Simulation summary

PBEsol on HSE06 geometries predicts that zinc-site lithium neighboring an oxygen-site vacancy in IGZO (InGaZnO4) (P2/m, monoclinic) (Ga and Zn ordered in rows, charge 0, spin 1/2, on the O site with 3 In and 1 Zn at a mean 2.12 Å, about Cs symmetry, nucleus: In with 5 O at 2.13 to 2.21 Å, 3.38 Å from the atom with the most spin, mean of 2 alike) (remark: this charge is never the stable one; the isotropic part lacks core polarization) has an isotropic ¹¹⁵In hyperfine coupling a of 913 MHz and an axial ¹¹⁵In hyperfine coupling b (A∥ = a + 2b) of 20.6 MHz.

HSE06 predicts that an oxygen-site vacancy in bixbyite indium sesquioxide (charge +1, spin 1/2, about C1 symmetry, nucleus: In with 5 O at 2.07 to 2.20 Å, 3.56 Å from the atom with the most spin) (remark: probably depends on the cell's size; the isotropic part lacks core polarization) has an isotropic ¹¹⁵In hyperfine coupling a of 503 MHz and an axial ¹¹⁵In hyperfine coupling b (A∥ = a + 2b) of 6.90 MHz.